Calculated properties

CdI2-type magnesium chloride by DFT (LDA) → theoretical band-gap energy 5.34 eV [experiment: MgCl2 (R-3m): band gap 9.2 eV]
Ga2AlAs2Sb (space group Imm2) by PET-MAD-S 1.6 (machine-learned potential) (remark: without LO-TO splitting) → top zone-centre optical mode 355 cm⁻¹
KTi2TaO6 (space group P4mm), in the KSc2TaO6 lattice by HSEsol → theoretical band-gap energy 0.00 eV
ordered CuIn0.5Ga0.5O2 (space group P-3m1), +2.4% biaxial strain parallel to (0001) by DFT (PBE) → lowest zone-center optical phonon frequency (negative if imaginary) 42.67 cm⁻¹
Bi2Te2S, 2D form, +2% equibiaxial in-plane strain by DFT (PBEsol) → ionization potential (IP) 5.52 eV
Co5Pd (space group P-3m1), -2.4% uniaxial strain along [1-100] by DFT (PBEsol) → V/N 11.1 Å³/atom
Zr2MoRu3Si3 (space group Amm2), -0.75% biaxial strain parallel to (001) by DFT (PBEsol) → density of electronic states g(E) within roughly 0.2 eV on either side of the Fermi level 0.569 states/eV per atom, strain energy per atom 2.146 meV per atom, average in-plane stress (tensile positive) -2.908 GPa
Li2RhScO4 (space group P-3m1), at p = 7.5 GPa by hybrid DFT (HSE06) → theoretical band-gap energy 3.01 eV